Calculations on Sc2Ga4O9 [P-3c1] with HSE06 yield a complexity factor of the electrons in HSE06 of 1, an electron mass in HSE06, in the lightest direction of 0.37 mₑ, an electron mass in HSE06, in the heaviest direction of 0.40 mₑ, a least vertical distance from the electrons' band to the next, near its edge, in HSE06 of 1.15 eV, an assured complexity factor of the electrons in HSE06 of 1 and an assured density-of-states mass of the electrons in HSE06 of 0.37 mₑ.